According to DFT (PBEsol), GaN (wurtzite), B content 16.7% of cation sites (stress-free, one quasi-random Ga40B8N48 cell, lowest unconstrained path found for polarization reversal in 48 formula units) (remark: not checked against measurements) has a switching barrier Eb of 107.8 meV per formula unit.